Calculated properties

At the r²SCAN+rVV10 level, the (010) surface plane of orthorhombic Hf2CuTlSe5 in Cmcm, #63 shows a valence band maximum below the vacuum level of 4.51 eV.
At the r2SCAN level, monoclinic NiLaTeO6 in C2, #5 shows an E_form of -1.94 eV per atom.
According to r2SCAN, the (0001) surface plane of rhombohedral Bi2Rh2Li3 in R-3m, #166 has a workfunction of 2.49 eV.
At the r2SCAN level, the (210) surface of Nb3B2 in P4/mbm shows a surface formation energy of 3.33 J/m^2.
At the r2SCAN level, orthorhombic Ac4GeTe3 in Cmmm, #65 shows a mean atomic volume of 37.4 A^3/atom.
According to HSE06, Cd2SnSiN4 in Pmn21 has a computed bandgap of 1.34 eV.
According to r²SCAN+rVV10, CdI2-type PdTe2 has an E_form of -0.35 eV per atom. Experiment gives it a formation enthalpy of -75.75 kJ/mol (298.15 K, solution calorimetry).
According to r²SCAN+rVV10, tetragonal Th4Si3S in I4/mmm, #139 has an E_form of -1.10 eV per atom.
At the r²SCAN+U level, hexagonal Cr3Li2SbO8 in P63mc, #186 shows a highest magnetic moment on any atom of 2.40 μ_B, a magnetisation μ0M of 0.00 T and an E(lowest non-FM order) − E(FM) of -22 meV per magnetic atom.
At the r2SCAN level, Ta2Ir3B5 in C2/m shows a mean atomic volume of 10.6 A^3/atom.
According to vdW-DF-cx, TlAsO2 in Cc has an E_form of -1.10 eV per atom.
According to r²SCAN+rVV10, KZnBi in P-6m2 has a magnetic moment of 0.00 Bohr magnetons per atom.